Relaxed structures from a DFT study of the step O-H* + O-SiMe2(NMe2)* → (O)2SiMe2* + HNMe2 (earlier: SiMe2(NMe2)2 binds at O-H and loses NMe2 as HNMe2) on hydroxylated α-Al2O3(0001), with 15.3 bridging OH per nm²

They can include metastable forms, forms that only their symmetry keeps from distorting, and reference structures, such as a clean host or a free molecule. Many lattices were held, and may come from another functional. Learned potentials proposed many of the starting structures, and made any amorphous part.

A slab (49 Al, 4 C, 32 H, 1 N, 84 O and 1 Si atoms), relaxed in r2SCAN+rVV10 with the first 35 atoms held:
171
Lattice="12.5758 0 0 -6.2879 10.891 0 0 0 21" pbc="T T F"
Al 0.001 0 4.75
Al 8.085 1.556 4.75
Al 3.594 3.112 4.75
Al -0.897 4.668 4.75
Al 7.187 6.224 4.75
Al 2.696 7.78 4.75
Al -1.796 9.335 4.75
O 11.002 0.59 4.887
O 1.299 1.069 4.887
O 3.871 1.453 4.887
O 6.511 2.146 4.887
O 9.383 2.625 4.887
O -0.621 3.009 4.887
O 2.019 3.702 4.887
O 4.892 4.181 4.887
O 7.464 4.565 4.887
O -2.472 5.258 4.887
O 0.401 5.737 4.887
O 2.972 6.121 4.887
O 5.612 6.814 4.887
O -4.091 7.293 4.887
O -1.519 7.677 4.887
O 1.121 8.369 4.887
O 3.994 8.848 4.887
O 6.565 9.233 4.887
O -3.37 9.925 4.887
O -0.498 10.404 4.887
O 2.074 10.788 4.887
Al 5.39 1.038 5.752
Al 0.899 2.594 5.752
Al 8.984 4.149 5.752
Al 4.492 5.705 5.752
Al 0.001 7.261 5.752
Al -4.49 8.817 5.752
Al 3.594 10.373 5.752
Al 2.695 0.519 6.028
Al 10.78 2.075 6.029
Al 6.289 3.632 6.029
Al 1.798 5.188 6.032
Al -2.694 6.742 6.029
Al 5.39 8.298 6.031
Al 0.9 9.854 6.029
O 4.277 0.066 7.026
O 6.79 0.56 7.026
O 9.599 0.932 7.028
O -0.215 1.622 7.027
O 2.298 2.114 7.024
O 5.108 2.488 7.027
O 7.869 3.179 7.029
O 10.38 3.672 7.024
O 0.618 4.047 7.028
O 3.376 4.737 7.034
O 5.889 5.225 7.023
O 8.7 5.601 7.027
O -1.112 6.289 7.031
O 1.4 6.784 7.033
O 4.203 7.152 7.039
O 6.97 7.846 7.027
O -3.092 8.338 7.025
O -0.279 8.711 7.029
O 2.475 9.401 7.033
O 4.991 9.894 7.027
O -4.773 10.268 7.026
Al 0.002 0.001 7.898
Al 8.088 1.556 7.899
Al 3.594 3.109 7.897
Al -0.896 4.665 7.898
Al 7.184 6.221 7.895
Al 2.692 7.783 7.916
Al -1.793 9.334 7.893
Al 5.392 1.037 8.355
Al 0.898 2.596 8.358
Al 8.983 4.152 8.356
Al 4.48 5.706 8.366
Al 0.001 7.26 8.361
Al -4.493 8.818 8.354
Al 3.592 10.372 8.359
O 8.362 0.12 9.212
O 11.187 0.48 9.213
O 1.114 0.966 9.212
O 3.874 1.672 9.208
O 6.699 2.032 9.214
O 9.197 2.521 9.211
O -0.629 3.233 9.193
O 2.214 3.581 9.208
O 4.712 4.074 9.21
O 7.465 4.789 9.21
O -2.285 5.148 9.213
O 0.223 5.644 9.227
O 2.948 6.337 9.249
O 5.803 6.7 9.202
O 8.298 7.188 9.208
O -1.524 7.9 9.205
O 1.304 8.246 9.24
O 3.8 8.741 9.21
O 6.566 9.461 9.205
O -3.185 9.815 9.209
O -0.68 10.299 9.206
Al 2.697 0.517 10.131
Al 10.782 2.08 10.129
Al 6.296 3.629 10.128
Al -2.698 6.74 10.126
Al 5.394 8.305 10.115
Al 0.906 9.851 10.132
Al 1.797 5.156 10.168
Al 12.555 0.028 10.469
Al 8.066 1.575 10.468
Al 3.584 3.119 10.459
Al -0.908 4.689 10.463
Al 7.162 6.247 10.463
Al 2.673 7.777 10.504
Al -1.819 9.357 10.452
O 9.608 1.106 11.313
O 5.126 2.647 11.307
O 0.626 4.203 11.271
O 8.705 5.772 11.313
H -0.597 6.876 11.345
O 4.257 7.323 11.257
O -2.946 8.227 11.344
O -0.279 8.881 11.297
O 5.141 9.785 11.347
O -4.767 10.438 11.311
O 6.946 0.437 11.359
H 4.826 0.598 11.39
O -0.419 1.555 11.368
O 2.459 1.995 11.355
H 0.325 2.184 11.38
O 7.667 3.099 11.373
O -2.04 3.565 11.353
H 8.426 3.709 11.392
O 3.193 4.636 11.364
O 6.047 5.11 11.362
H 3.935 5.265 11.362
O -1.317 6.222 11.369
O 6.769 7.772 11.365
H 7.525 8.385 11.386
O 2.281 9.317 11.386
H 3.046 9.922 11.397
O -2.215 10.871 11.371
O 1.627 6.675 11.559
H 7.356 0.151 12.179
H 9.776 1.375 12.216
H 2.86 1.705 12.179
H 5.297 2.906 12.213
H -1.63 3.277 12.174
H 0.806 4.438 12.216
H 6.475 4.808 12.169
H 8.86 6.05 12.215
H 4.482 7.455 12.175
H -2.562 7.954 12.181
H -0.161 9.185 12.197
H 5.525 9.48 12.173
H -4.602 10.699 12.217
Si 1.648 6.586 13.199
H 4.105 6.189 13.664
H -0.514 7.789 13.694
H 2.968 4.106 13.787
N 1.083 5.021 13.771
H -0.97 5.473 13.77
H 0.91 8.856 13.827
H 3.638 7.897 13.898
C 3.314 6.856 14.015
C 0.529 7.847 14.014
H 1.618 3.029 14.158
H -0.567 3.816 14.245
C 2.015 4.042 14.312
C -0.253 4.868 14.327
H 3.194 6.684 15.091
H 0.55 7.688 15.098
H 2.183 4.176 15.393
H -0.304 5.138 15.394

A slab (49 Al, 4 C, 32 H, 1 N, 84 O and 1 Si atoms), relaxed in rev-vdW-DF2 with the first 35 atoms held:
171
Lattice="12.5758 0 0 -6.2879 10.891 0 0 0 21" pbc="T T F"
Al 0.001 0 4.75
Al 8.085 1.556 4.75
Al 3.594 3.112 4.75
Al -0.897 4.668 4.75
Al 7.187 6.224 4.75
Al 2.696 7.78 4.75
Al -1.796 9.335 4.75
O 11.002 0.59 4.887
O 1.299 1.069 4.887
O 3.871 1.453 4.887
O 6.511 2.146 4.887
O 9.383 2.625 4.887
O -0.621 3.009 4.887
O 2.019 3.702 4.887
O 4.892 4.181 4.887
O 7.464 4.565 4.887
O -2.472 5.258 4.887
O 0.401 5.737 4.887
O 2.972 6.121 4.887
O 5.612 6.814 4.887
O -4.091 7.293 4.887
O -1.519 7.677 4.887
O 1.121 8.369 4.887
O 3.994 8.848 4.887
O 6.565 9.233 4.887
O -3.37 9.925 4.887
O -0.498 10.404 4.887
O 2.074 10.788 4.887
Al 5.39 1.038 5.752
Al 0.899 2.594 5.752
Al 8.984 4.149 5.752
Al 4.492 5.705 5.752
Al 0.001 7.261 5.752
Al -4.49 8.817 5.752
Al 3.594 10.373 5.752
Al 2.695 0.52 6.05
Al 10.78 2.075 6.051
Al 6.289 3.632 6.051
Al 1.797 5.188 6.054
Al -2.694 6.742 6.051
Al 5.39 8.298 6.054
Al 0.9 9.854 6.051
O 4.275 0.067 7.048
O 6.79 0.557 7.048
O 9.601 0.933 7.049
O -0.217 1.623 7.049
O 2.298 2.112 7.046
O 5.109 2.489 7.048
O 10.38 3.67 7.045
O 0.619 4.048 7.05
O 5.889 5.223 7.045
O 8.702 5.602 7.049
O 6.968 7.847 7.049
O -3.092 8.336 7.046
O 4.991 9.891 7.049
O -4.772 10.269 7.048
O 7.867 3.179 7.051
O 3.374 4.738 7.056
O -1.114 6.29 7.052
O 1.4 6.782 7.055
O 4.204 7.154 7.061
O -0.277 8.712 7.051
O 2.473 9.402 7.055
Al 0.002 0.001 7.93
Al 8.088 1.555 7.93
Al 3.594 3.109 7.928
Al -0.896 4.665 7.93
Al 7.184 6.221 7.927
Al 2.692 7.782 7.948
Al -1.793 9.334 7.924
Al 5.392 1.037 8.386
Al 0.898 2.596 8.39
Al 8.983 4.151 8.388
Al 4.48 5.705 8.398
Al 0.001 7.259 8.392
Al -4.493 8.818 8.386
Al 3.592 10.371 8.39
O -0.631 3.232 9.236
O 5.802 6.701 9.245
O -1.525 7.898 9.248
O 6.564 9.459 9.249
O -0.678 10.298 9.249
O 8.361 0.119 9.256
O 11.187 0.481 9.257
O 1.115 0.965 9.256
O 3.873 1.67 9.251
O 6.699 2.033 9.257
O 9.199 2.52 9.255
O 2.214 3.583 9.252
O 4.715 4.073 9.253
O 7.465 4.788 9.254
O -2.285 5.149 9.256
O 0.226 5.643 9.272
O 2.947 6.335 9.294
O 8.3 7.188 9.252
O 1.304 8.246 9.284
O 3.801 8.74 9.254
O -3.186 9.817 9.252
Al 2.697 0.517 10.185
Al 10.783 2.08 10.182
Al 6.297 3.629 10.181
Al 1.798 5.155 10.227
Al -2.698 6.739 10.179
Al 5.394 8.304 10.168
Al 0.907 9.851 10.184
Al 12.554 0.029 10.53
Al 8.065 1.575 10.528
Al 3.584 3.119 10.518
Al -0.907 4.69 10.523
Al 7.162 6.248 10.523
Al -1.82 9.357 10.51
Al 2.672 7.777 10.565
O 0.629 4.189 11.339
O 4.261 7.303 11.321
O 6.934 0.437 11.429
O 9.612 1.089 11.378
O -0.413 1.563 11.439
O 2.447 1.996 11.424
H 0.34 2.202 11.448
O 5.131 2.629 11.372
O 7.674 3.105 11.444
O -2.053 3.567 11.422
O 3.202 4.643 11.434
O 6.036 5.11 11.432
H 3.954 5.279 11.428
O 8.708 5.755 11.379
O -1.311 6.23 11.438
H -0.582 6.893 11.41
O 6.774 7.779 11.437
O -2.959 8.228 11.413
O -0.274 8.862 11.361
O 5.128 9.786 11.418
O -4.764 10.421 11.377
O -2.207 10.878 11.441
H 4.843 0.611 11.46
H 8.444 3.721 11.463
H 7.541 8.398 11.457
O 2.288 9.325 11.455
H 3.064 9.934 11.465
O 1.614 6.676 11.632
H -1.633 3.27 12.247
H 6.479 4.798 12.24
H 4.484 7.458 12.248
H 5.53 9.472 12.245
H 7.361 0.141 12.25
H 9.781 1.368 12.29
H 2.862 1.697 12.251
H 5.302 2.9 12.285
H 0.804 4.432 12.297
H 8.862 6.047 12.289
H -2.562 7.947 12.253
H -0.159 9.177 12.268
H -4.598 10.696 12.29
Si 1.647 6.586 13.287
H 4.118 6.178 13.757
H -0.526 7.798 13.803
H 2.968 4.087 13.87
N 1.072 5.005 13.856
H -0.986 5.482 13.877
H 0.913 8.872 13.918
H 3.649 7.902 13.984
C 3.323 6.854 14.107
C 0.528 7.856 14.114
H 1.61 3.01 14.28
H -0.591 3.809 14.353
C 2.012 4.034 14.41
C -0.263 4.865 14.431
H 3.201 6.689 15.192
H 0.561 7.701 15.206
H 2.193 4.189 15.495
H -0.299 5.138 15.507

A slab (49 Al, 4 C, 32 H, 1 N, 84 O and 1 Si atoms), relaxed in PBEsol with the first 35 atoms held:
171
Lattice="12.5758 0 0 -6.2879 10.891 0 0 0 21" pbc="T T F"
Al 0.001 0 4.75
Al 8.085 1.556 4.75
Al 3.594 3.112 4.75
Al -0.897 4.668 4.75
Al 7.187 6.224 4.75
Al 2.696 7.78 4.75
Al -1.796 9.335 4.75
O 11.002 0.59 4.887
O 1.299 1.069 4.887
O 3.871 1.453 4.887
O 6.511 2.146 4.887
O 9.383 2.625 4.887
O -0.621 3.009 4.887
O 2.019 3.702 4.887
O 4.892 4.181 4.887
O 7.464 4.565 4.887
O -2.472 5.258 4.887
O 0.401 5.737 4.887
O 2.972 6.121 4.887
O 5.612 6.814 4.887
O -4.091 7.293 4.887
O -1.519 7.677 4.887
O 1.121 8.369 4.887
O 3.994 8.848 4.887
O 6.565 9.233 4.887
O -3.37 9.925 4.887
O -0.498 10.404 4.887
O 2.074 10.788 4.887
Al 5.39 1.038 5.752
Al 0.899 2.594 5.752
Al 8.984 4.149 5.752
Al 4.492 5.705 5.752
Al 0.001 7.261 5.752
Al -4.49 8.817 5.752
Al 3.594 10.373 5.752
Al 2.695 0.52 6.042
Al 10.78 2.075 6.043
Al 6.289 3.632 6.043
Al 1.797 5.188 6.046
Al -2.694 6.742 6.043
Al 5.39 8.298 6.046
Al 0.9 9.854 6.043
O 4.275 0.067 7.038
O 6.789 0.557 7.038
O 9.602 0.932 7.039
O -0.216 1.624 7.039
O 2.297 2.112 7.036
O 5.11 2.488 7.038
O 7.867 3.18 7.041
O 10.379 3.67 7.036
O 0.62 4.047 7.041
O 3.374 4.739 7.047
O 5.887 5.223 7.035
O 8.703 5.601 7.039
O -1.113 6.29 7.043
O 1.399 6.781 7.045
O 6.968 7.848 7.039
O -3.094 8.336 7.036
O -0.276 8.71 7.041
O 2.475 9.402 7.044
O 4.99 9.891 7.039
O -4.771 10.268 7.038
O 4.205 7.153 7.051
Al 0.002 0.001 7.915
Al 8.089 1.555 7.914
Al 3.594 3.109 7.914
Al -0.896 4.664 7.917
Al 7.184 6.22 7.912
Al 2.692 7.781 7.931
Al -1.793 9.333 7.909
Al 5.392 1.036 8.37
Al 0.898 2.597 8.375
Al 8.983 4.151 8.371
Al 4.478 5.706 8.383
Al 0.001 7.257 8.377
Al -4.494 8.818 8.369
Al 3.592 10.371 8.374
O 8.363 0.12 9.233
O 11.187 0.48 9.237
O 1.114 0.965 9.234
O 3.874 1.672 9.228
O 6.7 2.031 9.236
O 9.196 2.52 9.234
O -0.63 3.235 9.216
O 2.214 3.581 9.236
O 4.713 4.073 9.232
O 7.465 4.79 9.231
O -2.284 5.147 9.238
O 5.801 6.699 9.227
O 8.297 7.188 9.23
O -1.525 7.899 9.226
O 3.801 8.739 9.234
O 6.566 9.462 9.227
O -3.185 9.815 9.232
O -0.681 10.297 9.229
O 0.224 5.643 9.256
O 2.946 6.335 9.273
O 1.306 8.247 9.261
Al -2.701 6.739 10.149
Al 5.395 8.306 10.143
Al 2.697 0.516 10.155
Al 10.781 2.08 10.153
Al 6.297 3.629 10.151
Al 1.797 5.154 10.209
Al 0.905 9.851 10.155
Al 12.553 0.031 10.504
Al 8.064 1.574 10.501
Al 3.585 3.118 10.493
Al -0.908 4.691 10.502
Al 7.159 6.248 10.497
Al 2.675 7.779 10.534
Al -1.822 9.357 10.486
O 9.611 1.089 11.348
O 5.134 2.626 11.34
O 0.626 4.192 11.323
O 8.706 5.756 11.348
O 4.261 7.303 11.292
O -0.275 8.857 11.328
O -4.764 10.422 11.347
O 6.941 0.429 11.4
H 4.846 0.614 11.416
O -0.415 1.567 11.406
O 2.459 1.987 11.4
H 0.336 2.213 11.404
O 7.674 3.107 11.412
O -2.049 3.56 11.397
H 8.448 3.723 11.419
O 3.202 4.641 11.407
O 6.047 5.1 11.409
H 3.952 5.284 11.391
O -1.317 6.235 11.41
H -0.59 6.904 11.367
O 6.775 7.782 11.405
O -2.955 8.222 11.386
H 7.545 8.402 11.413
O 2.288 9.326 11.424
O 5.137 9.781 11.392
H 3.066 9.938 11.426
O -2.208 10.88 11.409
O 1.618 6.676 11.593
H 7.408 0.099 12.188
H 9.78 1.401 12.249
H 2.923 1.654 12.188
H 5.307 2.929 12.242
H -1.585 3.236 12.189
H 6.542 4.753 12.173
H 8.859 6.08 12.247
H 4.464 7.464 12.224
H -2.513 7.907 12.193
H -0.142 9.157 12.239
H 5.583 9.433 12.184
H -4.597 10.729 12.249
H 0.807 4.45 12.285
Si 1.658 6.591 13.243
H 4.122 6.169 13.687
H -0.509 7.798 13.744
H 2.961 4.095 13.824
N 1.076 5.016 13.813
H -0.976 5.496 13.823
H 0.932 8.877 13.849
H 3.66 7.896 13.938
C 3.333 6.847 14.052
C 0.545 7.864 14.057
H 1.608 3.043 14.314
H -0.578 3.847 14.379
C 2.016 4.07 14.389
C -0.247 4.905 14.403
H 3.219 6.669 15.137
H 0.575 7.722 15.152
H 2.223 4.271 15.463
H -0.279 5.23 15.466

A slab (49 Al, 2 C, 25 H, 84 O and 1 Si atoms), relaxed in r2SCAN+rVV10 with the first 35 atoms held:
161
Lattice="12.5758 0 0 -6.2879 10.891 0 0 0 20" pbc="T T F"
Al 0.001 0 4.75
Al 8.085 1.556 4.75
Al 3.594 3.112 4.75
Al -0.897 4.668 4.75
Al 7.187 6.224 4.75
Al 2.696 7.78 4.75
Al -1.796 9.335 4.75
O 11.002 0.59 4.887
O 1.299 1.069 4.887
O 3.871 1.453 4.887
O 6.511 2.146 4.887
O 9.383 2.625 4.887
O -0.621 3.009 4.887
O 2.019 3.702 4.887
O 4.892 4.181 4.887
O 7.464 4.565 4.887
O -2.472 5.258 4.887
O 0.401 5.737 4.887
O 2.972 6.121 4.887
O 5.612 6.814 4.887
O -4.091 7.293 4.887
O -1.519 7.677 4.887
O 1.121 8.369 4.887
O 3.994 8.848 4.887
O 6.565 9.233 4.887
O -3.37 9.925 4.887
O -0.498 10.404 4.887
O 2.074 10.788 4.887
Al 5.39 1.038 5.752
Al 0.899 2.594 5.752
Al 8.984 4.149 5.752
Al 4.492 5.705 5.752
Al 0.001 7.261 5.752
Al -4.49 8.817 5.752
Al 3.594 10.373 5.752
Al 2.695 0.518 6.027
Al 10.779 2.075 6.03
Al 6.29 3.631 6.027
Al 1.796 5.189 6.029
Al -2.694 6.743 6.028
Al 5.389 8.298 6.03
Al 0.9 9.854 6.03
O 4.277 0.066 7.028
O 6.79 0.558 7.028
O 9.6 0.932 7.029
O -0.218 1.626 7.035
O 2.296 2.113 7.023
O 5.11 2.484 7.021
O 7.871 3.177 7.03
O 10.385 3.666 7.029
O 0.612 4.044 7.03
O 3.374 4.734 7.029
O 5.89 5.227 7.021
O 8.701 5.599 7.024
O -1.111 6.29 7.031
O 1.4 6.786 7.033
O 4.207 7.156 7.031
O 6.968 7.847 7.026
O -3.095 8.339 7.022
O -0.28 8.713 7.028
O 2.477 9.403 7.035
O 4.989 9.895 7.03
O -4.777 10.269 7.026
Al 12.574 -0.001 7.904
Al 8.09 1.553 7.903
Al 3.598 3.107 7.884
Al -0.901 4.667 7.908
Al 7.187 6.222 7.895
Al 2.699 7.786 7.92
Al -1.798 9.334 7.896
Al 5.393 1.034 8.355
Al 0.891 2.588 8.354
Al 8.983 4.147 8.358
Al 4.493 5.706 8.352
Al 0 7.268 8.355
Al -4.501 8.823 8.353
Al 3.593 10.373 8.367
O 8.363 0.121 9.217
O 11.186 0.488 9.223
O 1.109 0.961 9.21
O 3.867 1.673 9.2
O 6.7 2.03 9.212
O 9.203 2.523 9.22
O -0.596 3.246 9.247
O 2.191 3.58 9.207
O 4.715 4.062 9.183
O 7.461 4.789 9.204
O -2.281 5.138 9.202
O 0.227 5.634 9.218
O 2.968 6.353 9.208
O 5.794 6.7 9.209
O 8.287 7.188 9.196
O -1.529 7.909 9.193
O 1.302 8.246 9.239
O 3.799 8.743 9.225
O 6.558 9.459 9.209
O -3.19 9.818 9.205
O -0.683 10.298 9.216
Al 2.689 0.516 10.13
Al 6.293 3.626 10.125
Al 1.821 5.184 10.074
Al -2.717 6.741 10.095
Al 5.385 8.3 10.136
Al 0.904 9.849 10.139
Al 10.789 2.09 10.154
Al 3.586 3.113 10.437
Al 12.548 0.023 10.474
Al 8.068 1.574 10.472
Al -0.889 4.709 10.493
Al 7.153 6.243 10.464
Al 2.658 7.77 10.528
Al -1.827 9.361 10.46
O 9.611 1.118 11.325
O 2.431 2.018 11.334
O 5.115 2.647 11.302
O 3.201 4.655 11.257
O 6.033 5.104 11.347
H 3.931 5.293 11.326
O 8.698 5.763 11.294
O -1.358 6.267 11.29
H -0.673 6.959 11.288
O 4.236 7.317 11.3
O -2.976 8.239 11.325
O -0.287 8.863 11.311
O -4.77 10.444 11.308
O 6.941 0.437 11.357
H 4.813 0.608 11.395
O -0.413 1.547 11.386
H 0.364 2.129 11.435
O 7.66 3.099 11.37
O -2.012 3.577 11.378
H 8.409 3.72 11.393
O 6.765 7.767 11.366
H 7.527 8.372 11.381
O 2.264 9.315 11.389
O 5.136 9.781 11.355
H 3.029 9.917 11.409
O -2.227 10.882 11.369
O 0.604 4.431 11.535
O 1.625 6.629 11.474
H 7.332 0.152 12.187
H 9.766 1.382 12.232
H 2.791 1.742 12.18
H 5.272 2.914 12.208
H -1.586 3.294 12.193
H 6.428 4.818 12.174
H 8.888 6.007 12.2
H 4.401 7.489 12.227
H -2.625 7.955 12.172
H -0.112 9.102 12.221
H 5.514 9.491 12.189
H -4.586 10.662 12.221
Si 1.161 5.555 12.631
H -0.731 7.079 13.411
H 2.693 3.832 13.563
C 2.406 4.846 13.843
H 3.323 5.446 13.849
C -0.07 6.322 13.826
H -0.701 5.537 14.261
H 0.496 6.761 14.656
H 2.006 4.838 14.863

A slab (49 Al, 2 C, 25 H, 84 O and 1 Si atoms), relaxed in rev-vdW-DF2 with the first 35 atoms held:
161
Lattice="12.5758 0 0 -6.2879 10.891 0 0 0 20" pbc="T T F"
Al 0.001 0 4.75
Al 8.085 1.556 4.75
Al 3.594 3.112 4.75
Al -0.897 4.668 4.75
Al 7.187 6.224 4.75
Al 2.696 7.78 4.75
Al -1.796 9.335 4.75
O 11.002 0.59 4.887
O 1.299 1.069 4.887
O 3.871 1.453 4.887
O 6.511 2.146 4.887
O 9.383 2.625 4.887
O -0.621 3.009 4.887
O 2.019 3.702 4.887
O 4.892 4.181 4.887
O 7.464 4.565 4.887
O -2.472 5.258 4.887
O 0.401 5.737 4.887
O 2.972 6.121 4.887
O 5.612 6.814 4.887
O -4.091 7.293 4.887
O -1.519 7.677 4.887
O 1.121 8.369 4.887
O 3.994 8.848 4.887
O 6.565 9.233 4.887
O -3.37 9.925 4.887
O -0.498 10.404 4.887
O 2.074 10.788 4.887
Al 5.39 1.038 5.752
Al 0.899 2.594 5.752
Al 8.984 4.149 5.752
Al 4.492 5.705 5.752
Al 0.001 7.261 5.752
Al -4.49 8.817 5.752
Al 3.594 10.373 5.752
Al 2.695 0.518 6.05
Al 6.291 3.63 6.049
Al 10.779 2.075 6.052
Al 1.796 5.19 6.052
Al -2.694 6.743 6.051
Al 5.389 8.298 6.053
Al 0.9 9.854 6.053
O 4.275 0.067 7.05
O 6.79 0.556 7.05
O 2.296 2.111 7.045
O 5.111 2.486 7.043
O 5.89 5.225 7.043
O 8.703 5.6 7.046
O 6.966 7.848 7.048
O -3.095 8.337 7.044
O -0.279 8.715 7.05
O -4.776 10.27 7.048
O 9.601 0.933 7.051
O -0.22 1.626 7.057
O 7.869 3.177 7.052
O 10.386 3.664 7.051
O 0.614 4.046 7.052
O 3.372 4.735 7.051
O -1.114 6.291 7.053
O 1.4 6.784 7.055
O 4.209 7.157 7.053
O 2.475 9.403 7.058
O 4.99 9.893 7.052
Al 12.574 -0.001 7.936
Al 8.09 1.553 7.934
Al 3.598 3.107 7.916
Al -0.9 4.667 7.94
Al 7.187 6.222 7.926
Al -1.798 9.334 7.927
Al 2.699 7.786 7.952
Al 5.393 1.034 8.388
Al 0.891 2.588 8.387
Al 8.983 4.147 8.39
Al 4.493 5.706 8.384
Al -0.001 7.268 8.388
Al -4.501 8.823 8.385
Al 3.593 10.373 8.4
O 3.865 1.671 9.245
O 4.717 4.062 9.228
O 7.46 4.788 9.248
O -2.282 5.139 9.247
O 8.29 7.187 9.241
O -1.531 7.908 9.237
O -3.191 9.821 9.249
O 8.361 0.12 9.261
O 11.185 0.49 9.268
O 1.111 0.961 9.255
O 6.699 2.032 9.257
O 9.206 2.522 9.265
O -0.597 3.245 9.292
O 2.19 3.582 9.251
O 0.229 5.634 9.262
O 2.968 6.352 9.253
O 5.794 6.702 9.253
O 1.302 8.247 9.284
O 3.801 8.743 9.27
O 6.557 9.458 9.255
O -0.681 10.298 9.26
Al 1.82 5.184 10.132
Al -2.715 6.74 10.149
Al 2.689 0.516 10.185
Al 10.79 2.091 10.209
Al 6.294 3.626 10.179
Al 5.385 8.299 10.19
Al 0.906 9.849 10.192
Al 12.546 0.024 10.535
Al 8.068 1.575 10.533
Al 3.585 3.115 10.497
Al 7.153 6.243 10.524
Al -1.827 9.362 10.521
Al -0.888 4.71 10.555
Al 2.657 7.77 10.59
O 3.207 4.663 11.329
H -0.653 6.978 11.35
O 6.927 0.438 11.426
O 9.615 1.102 11.392
O 2.415 2.022 11.403
O 5.118 2.63 11.368
O 7.667 3.106 11.442
O -2.024 3.579 11.45
O 6.021 5.105 11.417
H 3.947 5.31 11.391
O 8.703 5.746 11.36
O -1.348 6.278 11.36
O 4.24 7.299 11.368
O 6.771 7.774 11.438
O -2.99 8.241 11.394
O -0.283 8.845 11.375
O 5.122 9.782 11.426
O -4.767 10.428 11.376
O -2.221 10.89 11.44
H 4.829 0.623 11.466
O -0.405 1.556 11.458
H 0.387 2.14 11.505
H 8.425 3.735 11.464
O 1.609 6.632 11.544
H 7.545 8.385 11.452
O 2.27 9.323 11.462
H 3.047 9.929 11.481
O 0.609 4.41 11.605
H 6.428 4.811 12.249
H -2.628 7.952 12.247
H 7.331 0.145 12.26
H 9.77 1.378 12.307
H 2.786 1.741 12.256
H 5.277 2.907 12.282
H -1.584 3.287 12.267
H 8.892 6.002 12.274
H 4.405 7.487 12.303
H -0.107 9.093 12.295
H 5.514 9.485 12.264
H -4.584 10.66 12.297
Si 1.167 5.541 12.715
H -0.742 7.061 13.507
H 2.722 3.814 13.652
C 2.426 4.834 13.934
H 3.344 5.447 13.946
C -0.075 6.299 13.924
H -0.709 5.503 14.357
H 0.494 6.741 14.762
H 2.017 4.821 14.959
